LDA gives monoclinic YLuAl₂O₆ (P2₁/c, monoclinic) a computed energy band gap of 2.82 eV.

LDA gives WMn2Sn (Fm-3m) (remark: doubtful) a DOS near EF (about ±0.2 eV) of 0.348 states/eV per atom.

rev-vdW-DF2 gives rhombohedral ordered GeSb₂Se₁.₅Te₂.₅ (R3m, rhombohedral) ((0001)-plane biaxial strain: +2.25%) an a of 4.282 Å, a c lattice constant of 78.53 Å, a density of 6.021 g/cm^3, a mean NN distance of 2.941 Å, a shortest Ge–neighbor distance in the first coordination shell of 2.742 Å and a first-shell Ge bond distance (max.) of 2.859 Å.

MEAM (force field) predicts that monoclinic Pd₃Ni₅ (Pm, monoclinic) has a V/N of 12.7 Å^3/atom.

PET-OMAD-S+D3(BJ) (machine-learned potential) predicts that monoclinic ordered MoS₀.₇₅Se₁.₂₅ (Pm, monoclinic) (under uniaxial strain of +1% in the [100] direction, other dimensions fixed) has a strain-induced change in total energy of 1.131 meV/atom and an axial stress under uniaxial loading (tensile positive) of 2.007 GPa.

optB86b-vdW predicts that BaSrTi2O6 (Cm) (+1.5% shear strain between [100] and [010]) (remark: doubtful) has a directionally averaged hole effective mass (harmonic mean) of 1.249 m_e.

PET-OMat-S (machine-learned potential) gives hexagonal Nb₅C₆ (P6₃/mcm, hexagonal) (remark: without LO-TO splitting) a highest-frequency Γ mode without LO–TO splitting of 678 cm-1.

r2SCAN predicts that rhombohedral Al₇P₃As₂Sb₂ (R3m, rhombohedral) has a directionally averaged hole effective mass (harmonic mean) of 0.283 m_e.

HSE06 predicts that a sheet of Sb2S3 (-1% biaxial strain in its plane) has an ionisation energy of 5.90 eV.

PBEsol predicts that rhombohedral GaBPAs (R3m, rhombohedral) has a V/N of 16.7 Å^3/atom.

SevenNet-l3i5 (machine-learned potential) gives Sc2YAlO6 (R3) a compression modulus of 162 GPa.

r2SCAN+D3(BJ) predicts that monoclinic Zn₃Bi₂S₂Cl₈ (C2/m, monoclinic) has an average distance from the Zn site to its 2 nearest neighbors of 2.259 Å.

PBE predicts that Ti2HfO5 (Cm) (+2.4% biaxial strain in the (001) plane, other dimensions held) has a DOS near EF (about ±0.4 eV) of 0.421 states/eV per atom.

PBE+D3(BJ) gives rhombohedral P₅Cl₂ (R3̄m, rhombohedral) a DOS near EF (about ±0.2 eV) of 0.359 states/eV per atom.

PBE predicts that cubic Li₃NbS₄ (P4̄3m, cubic) has a V/N of 29.0 Å^3/atom.

r2SCAN predicts that trigonal ordered CuAl₀.₅Ga₀.₅O₂ (P3̄m1, trigonal) has a computed Eg (direct) of 2.648 eV.

PBE predicts that trigonal Sc₂CS (P3m1, trigonal) ((0001)-plane biaxial strain: -2.25%) has an a of 3.717 Å, a c lattice constant of 6.543 Å, a density of 2.842 g/cm^3, a mean NN distance of 2.201 Å, a shortest C–neighbor distance in the first coordination shell of 2.052 Å and a first-shell C bond distance (max.) of 2.230 Å.

mBJ gives anhydrite II (CaSO₄) (under uniaxial strain of +1.6% in the [100] direction, other dimensions fixed) a computed energy band gap of 8.29 eV.

PBE predicts that monoclinic ordered Ge₁.₅Si₁.₅N₄ (C2, monoclinic) ((010)-plane biaxial strain: +1.2%) has an a of 9.548 Å, a lattice parameter b of 6.603 Å, a c lattice constant of 6.700 Å, a density of 4.562 g/cm^3, a mean NN distance of 1.779 Å and a shortest Ge–neighbor distance in the first coordination shell of 1.852 Å.

PBE predicts that hexagonal HfNi₆Ge₄Si₂ (P6/mmm, hexagonal) has a V/N of 13.1 Å^3/atom.

PBEsol predicts that orthorhombic ordered Hf₀.₅Zr₀.₅O₂ (Pmmn, orthorhombic) (remark: doubtful) has a directionally averaged hole effective mass (harmonic mean) of 1.716 m_e.

PBEsol predicts that orthorhombic ZnInAlO₄ (Imma, orthorhombic) (remark: without LO-TO splitting) has a highest-frequency Γ mode without LO–TO splitting of 646 cm-1.

PBE predicts that trigonal PbZrNSb (P3m1, trigonal) (same cell size and shape as PbZrNAs) has a DOS near EF (about ±0.2 eV) of 0.430 states/eV per atom and a mean carrier speed at the Fermi energy of 7.833 10⁵ m/s.

PBE predicts that tetragonal Al₂Cu (P4/mmm, tetragonal) (remark: doubtful) has a mean carrier speed at the Fermi energy of 9.985 10⁵ m/s.